DFT results

According to DFT (LDA), Au3NbS3Se [R3m] (remark: doubtful: it includes the strain energy of another functional's geometry) has an E_form of -0.4 eV atom⁻¹.

According to DFT-PBEsol, Cr2GaN [R-3m] has an E_form of -0.4 eV atom⁻¹.

At the DFT-r2SCAN level, Na2ZnGeTe4 [I-4] shows an E_form of -0.6 eV atom⁻¹.

At the SevenNet-0 (machine-learned potential) level, Ir2Sn [Pnma] shows an E_form of 0.0 eV atom⁻¹.

According to DFT-HSE06, Pb5Se5O [C2/m] (remark: doubtful: it includes the strain energy of another functional's geometry) has an E_form of -0.4 eV atom⁻¹.

According to MACE-MPA-0 (machine-learned potential), TaNbO [P4mm] (remark: doubtful: it includes the strain energy of another functional's geometry) has an E_form of -1.2 eV atom⁻¹.

At the SevenNet-0 (machine-learned potential) level, WHfTe4 [Cm] (remark: doubtful: it includes the strain energy of another functional's geometry) shows an E_form of -0.4 eV atom⁻¹.

At the DFT-HSE06 level, CsCuGeF6 [P312] shows an E_form of -2.4 eV atom⁻¹.